RPBE run on the W adatom on Si-terminated C11b WSi2(101), ideal cut, lowest-energy termination (remark: not checked against measurements; uses lower magnetic states in which it wasn't relaxed; this ideal face wouldn't be stable in equilibrium; may not be converged with the cell's size) finished: effective energy of formation at 300 °C with respect to the bulk stoichiometric crystal = 2.11 eV
DFT (r2SCAN) run on the La adatom on Si-terminated ThSi2-type LaSi2(101), top atoms shifted to the lowest form found in the cut's own cell (remark: not checked against measurements; its lowest form is La on Si's site plus Si adatom; uses lower magnetic states in which it wasn't relaxed; this form of the face wouldn't be stable in equilibrium) finished: effective energy of formation at 300 °C with respect to the bulk stoichiometric crystal = 1.14 eV
DFT (PBEsol) run on Ti vacancy on Si/Ti-terminated C54 TiSi2(100), no reconstruction, a < b < c axis convention (remark: not checked against measurements; may depend on the cell's size; may not be converged with the cell's size; this ideal face wouldn't be stable in equilibrium) finished: effective energy of formation at 300 °C with respect to the bulk stoichiometric crystal = -1.04 eV